First-principles data

We ran HSE06+D3 on GaTeCl in P21/m and found that its calculated lowest direct band-gap energy E_dir is 2.175 eV.
When PdF4 in Fdd2 (+2.4% biaxial strain in the (001) plane, other dimensions held) is calculated with HISS, the calculated lowest direct band-gap energy E_dir is 3.925 eV.